Relaxed structures from a DFT study of these cases:
- Ti on Ga's site with added H near the interface of amorphous Al2O3 on β-Ga2O3(-201)
- Ti on Ga's site near the interface of amorphous Al2O3 on β-Ga2O3(-201)

They can include metastable forms and reference structures, such as a clean host or a free molecule. Learned potentials proposed many of the starting structures, and made any amorphous part.

A periodic cell (Al48Ga59O162Ti, net moment 1 μB), relaxed in r2SCAN:
270
Lattice="10.5862 0 0 0.3246 10.5813 0 0 0 25.3893" pbc="T T T"
Al 0.46 9.935 0.028
Ga 5.97 8.68 0.125
Ga 3.678 6.658 0.217
Ga 9.878 2.255 0.346
Ga 7.828 0.143 0.418
Ga 1.689 4.235 0.445
O 3.378 4.855 0.823
O 5.448 6.94 0.786
O 7.605 9.075 1.037
O 0.983 2.671 1.087
O 0.397 5.516 1.074
O 4.764 9.951 1.104
O 9.591 0.468 1.178
O 3.881 1.91 1.239
O 6.205 4.018 1.161
O 8.387 6.133 1.163
O 6.652 1.431 1.265
O 2.61 7.692 1.284
O 10.488 8.491 1.31
O 1.849 10.429 1.314
O 8.812 3.385 1.408
Ga 6.457 5.881 2.021
Ga 4.341 3.76 2.087
Ga 2.079 1.6 2.23
Ga 1.04 7.185 2.245
Ga 8.692 8.023 2.185
Ga 3.214 9.274 2.166
Ga 5.07 0.789 2.419
Ga 7.271 2.895 2.482
Ga 9.383 4.945 2.478
Ga 10.843 10.111 2.628
O 4.94 5.307 3.129
O 2.765 3.208 3.163
O 7.122 7.358 3.156
O 3.318 0.383 3.298
O 5.506 2.523 3.333
O 9.896 6.714 3.259
O 7.667 4.635 3.357
O 2.074 6.028 3.425
O 4.29 8.186 3.415
O 1.491 8.831 3.406
O 0.63 1.074 3.489
O 9.261 9.444 3.456
O 6.458 10.252 3.509
O 8.329 1.762 3.598
O 10.524 3.926 3.567
Ga 3.785 6.494 3.955
Ga 5.989 8.532 4.015
Ga 10.012 2.262 4.15
Ga 1.662 4.355 4.07
Ga 7.796 0.098 4.156
Ga 9.754 6.885 5.132
Ga 3.194 0.525 5.155
Ga 5.38 2.649 5.192
Ga 7.561 4.77 5.206
Ga 1.381 8.959 5.247
O 4.897 0.96 5.714
O 7.077 3.083 5.75
O 9.267 5.208 5.723
O 0.851 7.282 5.737
O 3.068 9.435 5.748
O 4.224 3.846 5.929
O 1.494 4.489 5.932
O 6.409 5.966 5.936
O 3.666 6.61 5.862
O 8.607 8.06 5.944
O 5.864 8.712 5.896
O 7.689 0.261 5.996
O 2.062 1.721 5.959
O 9.872 2.392 5.997
O 10.794 10.17 5.982
Ga 4.855 5.384 6.934
Ga 4.101 8.355 6.938
Ga 0.505 1.141 6.985
Ga 8.108 2.029 7.014
Ga 2.683 3.256 6.969
Ga 10.291 4.146 6.984
Ga 1.901 6.236 6.952
Ga 7.055 7.491 6.956
Ga 9.231 9.592 6.987
Ga 6.257 10.485 6.972
O 9.319 0.779 8.006
O 6.55 1.446 8.005
O 0.92 2.905 7.993
O 8.733 3.574 8.012
O 3.112 5.023 7.971
O 0.349 5.663 7.997
O 5.282 7.124 7.964
O 2.529 7.783 7.957
O 7.46 9.232 7.99
O 4.717 9.895 7.974
O 1.548 0.073 8.21
O 3.731 2.194 8.196
O 5.893 4.325 8.206
O 8.087 6.423 8.207
O 10.268 8.523 8.214
Ga 3.246 0.512 8.761
Ga 5.409 2.649 8.787
Ga 7.578 4.762 8.801
Ga 9.779 6.847 8.793
Ga 1.377 8.973 8.755
Ga 2.978 5.142 9.837
Ga 5.183 7.261 9.828
Ga 9.199 0.913 9.863
Ga 0.789 3.048 9.854
Ga 7.349 9.37 9.855
O 0.309 1.361 10.409
O 2.497 3.461 10.393
O 4.66 5.603 10.432
O 6.872 7.685 10.415
O 9.04 9.811 10.417
O 5.874 0.007 10.609
O 3.126 0.657 10.617
O 8.04 2.117 10.628
O 5.299 2.784 10.649
O 10.204 4.232 10.627
O 1.788 6.292 10.624
O 4.052 8.476 10.593
O 1.243 9.113 10.615
O 7.466 4.895 10.667
O 9.657 6.993 10.656
Ga 1.361 0.298 11.631
Ga 6.49 1.538 11.648
Ga 4.657 10.006 11.629
Ga 3.535 2.415 11.654
Ga 8.663 3.655 11.66
Ga 5.698 4.535 11.694
Ga 0.244 5.753 11.683
Ga 7.891 6.634 11.703
Ti 2.461 7.865 11.665
Ga 10.072 8.737 11.668
O 1.989 1.826 12.639
O 10.718 10.28 12.634
O 4.745 1.186 12.712
O 6.931 3.3 12.734
O 4.134 3.959 12.661
O 6.327 6.066 12.7
O 8.518 8.177 12.666
O 2.918 9.677 12.671
O 7.527 0.453 12.839
O 9.715 2.58 12.837
O 9.109 5.407 12.77
O 0.636 7.504 12.788
O 5.686 8.913 12.838
O 1.304 4.683 12.855
O 3.481 6.834 12.979
Ga 9.227 0.899 13.354
Ga 0.82 3.008 13.398
Ga 7.367 9.361 13.42
Ga 2.974 5.13 13.473
Ga 5.187 7.271 13.481
Al 2.796 9.755 14.436
Al 4.671 1.218 14.516
Al 6.886 3.385 14.533
Al 9.137 5.495 14.595
Al 0.551 7.643 14.597
O 4.456 10.161 14.948
O 6.298 1.765 15.001
O 1.296 0.261 15.149
O 8.543 3.875 15.077
O 0.186 5.973 15.12
O 2.159 8.249 15.143
O 9.087 0.987 15.191
O 0.74 2.93 15.228
O 5.667 4.535 15.212
O 2.883 5.052 15.278
O 8.013 6.68 15.316
O 5.337 7.377 15.324
O 7.265 9.497 15.261
O 3.527 2.316 15.356
O 9.984 8.761 15.4
Al 6.437 6.073 15.931
Al 1.857 1.728 16.017
Al 7.307 0.679 16.118
Al 4.066 3.899 16.107
Al 9.64 2.738 16.218
Al 5.564 9.061 16.169
Al 10.5 10.361 16.178
Al 1.355 5.156 16.45
Al 8.461 8.299 16.431
Al 2.34 8.315 16.952
O 5.647 0.133 17.069
O 0.109 1.382 17.13
O 7.973 2.258 17.072
O 10.473 4.18 17.192
O 8.725 10.204 17.239
O 1.508 6.788 17.341
O 6.75 8.082 17.341
O 3.948 9.052 17.257
O 2.642 4.167 17.437
O 6.933 5.247 17.401
O 1.042 9.462 17.451
O 2.607 1.042 17.552
O 5.092 3.516 17.669
O 9.312 7.192 17.706
Al 4.094 0.144 17.921
Al 6.974 3.403 18.098
Al 1.079 0.431 18.29
Al 8.214 5.941 18.369
Al 3.806 4.11 18.729
Al 0.331 7.421 18.691
Al 7.791 0.538 18.82
Al 10.216 4.1 18.925
O 8.463 4.251 18.995
Al 6.625 8.269 19.115
O 6.621 1.912 19.173
O 10.705 5.744 19.558
O 2.099 7.9 19.63
O 4.365 0.439 19.671
O 4.172 5.557 19.664
O 7.481 6.804 19.724
O 4.92 8.336 19.714
O 7.542 9.632 19.709
O 9.142 0.686 19.892
O 0.464 2.868 19.863
O 10.297 8.582 19.924
O 1.166 0.168 19.959
O 3.486 2.934 20.008
Al 3.605 7.171 20.116
Al 5.212 2.06 20.284
Al 1.938 3.063 20.826
Al 4.409 9.708 20.8
Al 10.526 1.271 20.905
Al 1.228 9.099 20.854
Al 9.053 9.602 20.868
O 5.813 3.715 20.975
Al 5.029 5.294 21.343
Al 0.327 5.818 21.307
Al 7.986 6.492 21.398
O 1.664 4.655 21.675
O 9.241 5.235 21.84
O 4.086 6.857 21.803
O 2.911 9.422 21.773
O 8.642 8.03 21.929
O 10.598 10.236 21.924
O 5.393 1.47 21.982
O 1.571 1.818 21.961
O 0.902 7.322 22.005
O 6.407 6.235 22.079
O 5.542 9.311 22.088
O 9.495 2.207 22.239
O 8.141 10.548 22.32
Al 6.158 0.064 22.75
Al 5.607 3.131 22.768
O 4.29 4.406 22.772
Al 5.481 7.637 22.829
Al 8.891 3.733 22.899
Al 9.259 0.643 23.216
Al 2.648 4.754 23.176
O 7.193 3.701 23.496
Al 3.101 9.405 23.562
Al 1.738 1.714 23.684
Al 0.976 7.366 23.738
Al 8.624 8.285 23.678
O 6.915 7.957 23.997
O 3.055 0.525 24.107
O 2.061 3.401 24.157
O 2.19 6.127 24.22
O 9.863 7.035 24.244
O 4.265 8.152 24.192
O 1.523 8.948 24.265
O 0.236 1.022 24.362
O 5.272 2.414 24.414
O 9.755 4.14 24.412
O 9.41 9.723 24.405
O 6.2 10.493 24.506
O 8.258 1.668 24.68
Al 4.49 0.967 25.149
Al 6.822 2.879 25.151
Al 9.581 5.652 25.3

A periodic cell (Al48Ga59O162Ti, charge -1, net moment 2 μB), relaxed in r2SCAN:
270
Lattice="10.5862 0 0 0.3246 10.5813 0 0 0 25.3893" pbc="T T T"
Al 0.461 9.93 0.028
Ga 5.969 8.68 0.122
Ga 3.681 6.652 0.218
Ga 9.877 2.248 0.345
Ga 7.828 0.144 0.415
Ga 1.692 4.229 0.45
O 3.384 4.849 0.805
O 5.451 6.938 0.77
O 7.61 9.072 1.02
O 0.984 2.66 1.073
O 6.206 4.017 1.149
O 0.404 5.513 1.058
O 8.391 6.131 1.148
O 4.765 9.952 1.088
O 9.59 0.467 1.169
O 6.654 1.435 1.247
O 3.882 1.907 1.229
O 2.608 7.695 1.267
O 10.491 8.493 1.296
O 1.848 10.427 1.302
O 8.805 3.386 1.386
Ga 6.458 5.88 2.015
Ga 4.344 3.759 2.082
Ga 2.079 1.597 2.228
Ga 1.042 7.185 2.241
Ga 8.692 8.022 2.181
Ga 3.214 9.272 2.163
Ga 5.068 0.789 2.418
Ga 7.272 2.895 2.479
Ga 9.381 4.946 2.473
Ga 10.844 10.11 2.627
O 2.761 3.21 3.145
O 4.94 5.307 3.115
O 7.122 7.358 3.141
O 9.898 6.715 3.247
O 3.317 0.38 3.289
O 5.507 2.521 3.324
O 7.668 4.634 3.347
O 2.078 6.027 3.413
O 4.291 8.183 3.403
O 1.493 8.83 3.397
O 9.26 9.444 3.444
O 0.63 1.074 3.479
O 6.46 10.248 3.495
O 8.332 1.759 3.585
O 10.526 3.922 3.552
Ga 3.788 6.492 3.959
Ga 5.99 8.528 4.016
Ga 1.663 4.356 4.069
Ga 7.795 0.097 4.157
Ga 10.012 2.262 4.152
Ga 9.753 6.886 5.127
Ga 3.194 0.524 5.153
Ga 5.38 2.649 5.189
Ga 7.561 4.77 5.202
Ga 1.381 8.957 5.243
O 4.899 0.958 5.71
O 7.078 3.081 5.746
O 9.268 5.207 5.719
O 0.851 7.28 5.735
O 3.068 9.433 5.746
O 4.222 3.846 5.925
O 1.49 4.49 5.932
O 6.408 5.967 5.932
O 3.664 6.611 5.864
O 8.606 8.062 5.941
O 5.862 8.714 5.897
O 7.688 0.263 5.996
O 2.06 1.721 5.956
O 9.87 2.392 5.997
O 10.793 10.17 5.978
Ga 4.855 5.383 6.932
Ga 4.1 8.355 6.94
Ga 0.504 1.14 6.983
Ga 8.107 2.03 7.015
Ga 2.682 3.255 6.966
Ga 10.29 4.147 6.986
Ga 1.9 6.236 6.954
Ga 7.054 7.491 6.953
Ga 9.232 9.591 6.984
Ga 6.255 10.485 6.974
O 9.319 0.778 8.008
O 6.55 1.444 8.011
O 0.92 2.904 7.995
O 8.734 3.572 8.019
O 3.111 5.021 7.974
O 0.35 5.662 8.005
O 5.283 7.123 7.967
O 2.53 7.781 7.965
O 7.46 9.232 7.993
O 4.717 9.893 7.982
O 1.543 0.076 8.219
O 3.726 2.197 8.204
O 5.889 4.328 8.213
O 8.083 6.427 8.214
O 10.264 8.527 8.223
Ga 3.244 0.512 8.763
Ga 5.407 2.65 8.789
Ga 7.577 4.763 8.804
Ga 9.778 6.848 8.795
Ga 1.377 8.972 8.759
Ga 2.977 5.142 9.836
Ga 5.183 7.259 9.827
Ga 9.197 0.913 9.861
Ga 0.787 3.048 9.852
Ga 7.348 9.369 9.853
O 0.304 1.364 10.426
O 2.491 3.464 10.411
O 4.657 5.604 10.448
O 6.868 7.688 10.432
O 9.036 9.815 10.434
O 5.874 0.004 10.623
O 3.124 0.657 10.627
O 8.041 2.114 10.642
O 10.204 4.229 10.641
O 1.79 6.289 10.64
O 4.052 8.471 10.607
O 1.24 9.114 10.626
O 5.296 2.784 10.659
O 7.464 4.896 10.678
O 9.655 6.993 10.667
Ga 1.36 0.297 11.635
Ga 6.487 1.537 11.65
Ga 4.655 10.004 11.63
Ga 3.534 2.414 11.658
Ga 8.661 3.654 11.662
Ga 5.697 4.535 11.698
Ga 0.243 5.752 11.686
Ga 7.89 6.633 11.708
Ti 2.459 7.865 11.668
Ga 10.072 8.736 11.672
O 4.744 1.186 12.722
O 1.991 1.821 12.657
O 6.929 3.3 12.744
O 4.136 3.955 12.679
O 6.329 6.062 12.719
O 8.521 8.173 12.682
O 2.917 9.675 12.68
O 10.719 10.277 12.651
O 9.108 5.407 12.783
O 0.637 7.504 12.798
O 7.52 0.457 12.857
O 9.708 2.585 12.855
O 1.297 4.686 12.873
O 5.679 8.917 12.855
O 3.476 6.837 12.993
Ga 9.225 0.899 13.353
Ga 0.819 3.007 13.399
Ga 7.366 9.36 13.419
Ga 2.972 5.13 13.474
Ga 5.184 7.27 13.483
Al 2.794 9.755 14.439
Al 4.669 1.22 14.519
Al 6.883 3.386 14.536
Al 9.135 5.495 14.6
Al 0.55 7.643 14.599
O 6.294 1.768 15.016
O 4.452 10.166 14.962
O 8.538 3.877 15.093
O 0.183 5.975 15.132
O 1.294 0.258 15.16
O 9.086 0.989 15.196
O 0.739 2.93 15.234
O 5.665 4.534 15.222
O 2.157 8.25 15.151
O 2.881 5.054 15.284
O 8.012 6.679 15.327
O 5.334 7.376 15.332
O 7.264 9.497 15.266
O 3.526 2.316 15.365
O 9.985 8.76 15.407
Al 6.434 6.072 15.934
Al 1.857 1.728 16.02
Al 7.309 0.676 16.117
Al 4.064 3.9 16.109
Al 9.64 2.735 16.22
Al 5.565 9.061 16.171
Al 10.501 10.361 16.178
Al 1.353 5.156 16.449
Al 8.46 8.299 16.431
Al 2.34 8.315 16.956
O 5.649 0.13 17.077
O 0.108 1.381 17.136
O 7.975 2.252 17.086
O 10.472 4.18 17.195
O 8.726 10.202 17.24
O 1.509 6.786 17.345
O 6.751 8.082 17.345
O 3.946 9.051 17.262
O 2.64 4.166 17.442
O 6.928 5.248 17.407
O 1.04 9.459 17.457
O 2.605 1.041 17.555
O 5.091 3.513 17.674
O 9.313 7.192 17.708
Al 4.092 0.142 17.92
Al 6.973 3.404 18.101
Al 1.077 0.429 18.292
Al 8.212 5.944 18.369
Al 3.805 4.111 18.731
Al 0.332 7.424 18.691
Al 7.796 0.545 18.814
Al 10.216 4.104 18.927
O 8.463 4.255 18.997
Al 6.628 8.275 19.116
O 6.622 1.914 19.177
O 10.707 5.746 19.558
O 2.1 7.902 19.628
O 4.364 0.442 19.669
O 4.172 5.56 19.659
O 7.482 6.809 19.725
O 4.921 8.34 19.708
O 7.545 9.638 19.705
O 9.148 0.691 19.883
O 0.466 2.872 19.862
O 10.297 8.585 19.922
O 1.17 0.168 19.96
O 3.484 2.935 20.009
Al 3.607 7.175 20.112
Al 5.21 2.063 20.282
Al 1.937 3.066 20.829
Al 4.411 9.711 20.798
Al 10.528 1.272 20.905
Al 1.227 9.099 20.856
Al 9.054 9.608 20.867
O 5.812 3.718 20.968
Al 5.029 5.297 21.341
Al 0.327 5.821 21.308
Al 7.987 6.497 21.398
O 1.665 4.658 21.673
O 9.24 5.238 21.832
O 4.09 6.861 21.796
O 2.915 9.424 21.77
O 8.643 8.035 21.927
O 10.598 10.238 21.918
O 5.392 1.472 21.976
O 1.572 1.818 21.959
O 0.902 7.328 21.999
O 6.407 6.236 22.076
O 5.553 9.312 22.074
O 9.496 2.209 22.229
O 8.144 10.559 22.306
Al 6.162 0.067 22.743
Al 5.608 3.132 22.767
O 4.288 4.405 22.764
Al 5.483 7.642 22.827
Al 8.891 3.732 22.893
Al 9.258 0.646 23.217
Al 2.648 4.754 23.178
O 7.194 3.7 23.486
Al 3.103 9.408 23.562
Al 1.739 1.714 23.685
Al 0.979 7.367 23.735
Al 8.626 8.281 23.681
O 6.917 7.957 23.988
O 3.059 0.528 24.098
O 2.063 3.4 24.151
O 2.195 6.134 24.203
O 9.866 7.032 24.233
O 4.27 8.161 24.178
O 1.523 8.951 24.254
O 0.236 1.02 24.352
O 5.276 2.413 24.406
O 9.759 4.144 24.393
O 9.413 9.722 24.393
O 6.203 10.494 24.493
O 8.262 1.663 24.662
Al 4.495 0.964 25.148
Al 6.825 2.876 25.152
Al 9.586 5.647 25.293

A periodic cell (Al48Ga59O162Ti, charge +1), relaxed in r2SCAN:
270
Lattice="10.5862 0 0 0.3246 10.5813 0 0 0 25.3893" pbc="T T T"
Al 0.457 9.935 0.021
Ga 5.968 8.678 0.121
Ga 3.676 6.656 0.208
Ga 9.876 2.256 0.34
Ga 7.824 0.141 0.413
Ga 1.686 4.235 0.435
O 3.373 4.856 0.826
O 5.443 6.941 0.789
O 7.598 9.077 1.042
O 0.979 2.674 1.09
O 0.393 5.515 1.074
O 4.761 9.948 1.103
O 9.588 0.468 1.177
O 3.878 1.909 1.237
O 6.204 4.016 1.16
O 8.384 6.132 1.162
O 6.649 1.428 1.267
O 2.61 7.686 1.284
O 10.484 8.489 1.308
O 1.846 10.428 1.311
O 8.815 3.381 1.414
Ga 6.455 5.88 2.015
Ga 4.338 3.757 2.08
Ga 2.076 1.598 2.223
Ga 1.036 7.18 2.233
Ga 8.688 8.02 2.179
Ga 3.212 9.273 2.155
Ga 5.07 0.786 2.408
Ga 7.269 2.892 2.475
Ga 9.383 4.941 2.47
Ga 10.84 10.109 2.621
O 4.94 5.303 3.132
O 2.766 3.203 3.169
O 7.122 7.354 3.16
O 3.317 0.381 3.294
O 5.505 2.519 3.333
O 9.894 6.712 3.257
O 7.668 4.632 3.357
O 2.066 6.032 3.434
O 4.281 8.19 3.424
O 1.488 8.829 3.401
O 0.63 1.069 3.492
O 9.261 9.44 3.461
O 6.448 10.255 3.519
O 8.32 1.765 3.607
O 10.517 3.932 3.579
Ga 3.782 6.493 3.942
Ga 5.985 8.531 4.005
Ga 7.793 0.096 4.146
Ga 10.009 2.261 4.138
Ga 1.659 4.354 4.061
Ga 3.192 0.521 5.142
Ga 9.755 6.885 5.119
Ga 5.381 2.641 5.183
Ga 7.566 4.766 5.198
Ga 1.379 8.958 5.232
O 4.885 0.961 5.733
O 9.263 5.218 5.742
O 7.069 3.088 5.764
O 0.844 7.289 5.752
O 3.058 9.44 5.763
O 4.228 3.835 5.94
O 1.496 4.491 5.934
O 6.417 5.959 5.947
O 3.667 6.605 5.864
O 8.61 8.055 5.948
O 5.858 8.707 5.899
O 7.683 0.259 5.993
O 2.064 1.715 5.963
O 9.871 2.393 5.993
O 10.797 10.164 5.988
Ga 4.861 5.374 6.92
Ga 1.904 6.234 6.939
Ga 7.059 7.489 6.945
Ga 4.1 8.349 6.925
Ga 0.501 1.142 6.97
Ga 8.108 2.027 7.003
Ga 2.683 3.246 6.958
Ga 10.295 4.147 6.976
Ga 9.227 9.594 6.972
Ga 6.252 10.479 6.966
O 9.317 0.779 7.998
O 6.552 1.436 8.013
O 0.922 2.907 7.989
O 8.741 3.568 8.02
O 3.114 5.022 7.973
O 0.365 5.659 8.02
O 5.279 7.121 7.968
O 2.534 7.775 7.971
O 7.455 9.228 7.986
O 4.718 9.877 7.998
O 1.538 0.084 8.221
O 3.719 2.2 8.222
O 5.887 4.328 8.224
O 8.078 6.431 8.23
O 10.255 8.531 8.223
Ga 1.37 8.977 8.72
Ga 3.244 0.509 8.751
Ga 5.412 2.642 8.782
Ga 7.582 4.756 8.795
Ga 9.779 6.847 8.78
Ga 9.19 0.92 9.845
Ga 0.777 3.054 9.838
Ga 3.016 5.111 9.817
Ga 5.21 7.225 9.812
Ga 7.341 9.38 9.839
O 0.301 1.367 10.4
O 2.479 3.473 10.41
O 4.67 5.593 10.445
O 6.86 7.702 10.43
O 9.033 9.817 10.407
O 3.116 0.613 10.626
O 8.032 2.122 10.619
O 10.211 4.25 10.629
O 3.995 8.387 10.647
O 1.272 9.08 10.608
O 6.177 10.579 10.61
O 5.288 2.776 10.654
O 7.473 4.905 10.671
O 1.88 6.344 10.672
O 9.698 6.999 10.661
Ga 1.346 0.31 11.621
Ga 6.489 1.537 11.642
Ti 2.479 7.842 11.617
Ga 3.533 2.422 11.66
Ga 8.658 3.652 11.651
Ga 5.708 4.525 11.708
Ga 0.212 5.753 11.71
Ga 7.881 6.637 11.71
Ga 10.061 8.751 11.654
Ga 4.656 10.037 11.664
O 1.986 1.823 12.63
O 10.706 10.291 12.605
O 4.724 1.177 12.714
O 6.929 3.303 12.733
O 4.128 3.969 12.66
O 6.314 6.075 12.698
O 8.524 8.179 12.661
O 2.864 9.604 12.666
O 7.522 0.449 12.822
O 9.715 2.584 12.819
O 1.306 4.693 12.832
O 9.115 5.431 12.773
O 0.715 7.556 12.777
O 5.677 8.91 12.818
O 3.463 6.851 12.942
Ga 9.219 0.906 13.35
Ga 0.817 3.012 13.392
Ga 7.365 9.361 13.42
Ga 2.969 5.133 13.478
Ga 5.18 7.276 13.49
Al 2.782 9.749 14.447
Al 4.662 1.221 14.53
Al 6.884 3.393 14.541
Al 9.13 5.511 14.607
Al 0.561 7.657 14.613
O 4.446 10.157 14.922
O 6.293 1.769 14.984
O 1.287 0.274 15.126
O 8.545 3.886 15.06
O 0.187 5.984 15.098
O 9.08 0.991 15.178
O 0.738 2.945 15.215
O 5.662 4.547 15.206
O 2.165 8.247 15.16
O 3.518 2.326 15.347
O 2.883 5.07 15.273
O 7.999 6.693 15.308
O 5.319 7.381 15.32
O 7.252 9.5 15.252
O 9.978 8.769 15.39
Al 6.429 6.085 15.941
Al 1.846 1.734 16.014
Al 7.295 0.693 16.119
Al 4.064 3.905 16.11
Al 9.632 2.751 16.213
Al 5.553 9.069 16.173
Al 10.489 10.37 16.177
Al 8.453 8.306 16.435
Al 1.35 5.163 16.454
O 5.628 0.148 17.044
O 7.96 2.278 17.042
Al 2.333 8.323 16.98
O 0.103 1.396 17.115
O 10.468 4.19 17.183
O 8.712 10.213 17.231
O 1.489 6.793 17.334
O 6.737 8.085 17.334
O 3.943 9.065 17.252
O 2.642 4.175 17.426
O 6.933 5.249 17.398
O 1.034 9.482 17.439
O 2.598 1.051 17.543
O 5.088 3.519 17.662
O 9.303 7.193 17.698
Al 4.085 0.156 17.921
Al 6.97 3.404 18.095
Al 1.068 0.447 18.29
Al 8.214 5.936 18.372
Al 3.803 4.112 18.727
Al 0.319 7.413 18.696
Al 7.786 0.526 18.832
Al 10.214 4.095 18.921
O 8.461 4.243 18.987
Al 6.617 8.261 19.117
O 6.62 1.905 19.159
O 10.695 5.74 19.554
O 2.097 7.903 19.605
O 4.365 0.439 19.666
O 4.166 5.559 19.657
O 7.478 6.799 19.722
O 4.913 8.335 19.708
O 7.538 9.622 19.706
O 0.466 2.861 19.849
O 9.144 0.682 19.886
O 10.293 8.58 19.919
O 1.165 0.167 19.954
O 3.482 2.93 19.998
Al 3.598 7.172 20.115
Al 5.212 2.06 20.28
Al 1.936 3.058 20.821
Al 1.226 9.099 20.848
Al 4.407 9.708 20.797
Al 10.525 1.267 20.906
Al 9.052 9.594 20.872
O 5.811 3.714 20.962
Al 5.024 5.293 21.337
Al 0.321 5.812 21.306
Al 7.981 6.488 21.399
O 1.659 4.65 21.668
O 9.237 5.231 21.838
O 4.08 6.855 21.8
O 2.907 9.416 21.765
O 8.64 8.025 21.926
O 10.595 10.232 21.921
O 5.394 1.468 21.976
O 1.566 1.814 21.955
O 0.904 7.318 21.995
O 6.401 6.232 22.076
O 5.537 9.309 22.086
O 9.492 2.204 22.235
O 8.138 10.544 22.316
Al 6.155 0.061 22.747
Al 5.604 3.13 22.761
O 4.285 4.4 22.762
Al 5.477 7.634 22.827
Al 8.888 3.729 22.897
Al 9.254 0.641 23.213
Al 2.644 4.751 23.168
O 7.189 3.699 23.489
Al 3.098 9.401 23.556
Al 1.734 1.711 23.678
Al 0.975 7.363 23.73
Al 8.621 8.283 23.676
O 6.912 7.955 23.995
O 3.051 0.522 24.101
O 2.058 3.398 24.152
O 2.186 6.122 24.216
O 9.862 7.034 24.238
O 4.261 8.147 24.19
O 1.52 8.945 24.262
O 0.232 1.022 24.36
O 5.267 2.414 24.409
O 9.75 4.136 24.413
O 9.405 9.722 24.404
O 6.197 10.492 24.505
O 8.254 1.668 24.678
Al 4.485 0.968 25.14
Al 6.817 2.878 25.142
Al 9.578 5.652 25.294
